Q: What does r2SCAN give for TiNb2Al9 (Fmmm) (at 2.5 GPa)?
A: The frequency of the lowest Γ-point optical mode (negative values denote imaginary frequencies) is 134.3 cm⁻¹.

Task: estimate the PET-MAD-S 1.6+D3(BJ) (machine-learned potential) result for NbSe2H (R3m).
Answer: frequency of the lowest Γ-point optical mode (negative values denote imaginary frequencies) 148.2 cm⁻¹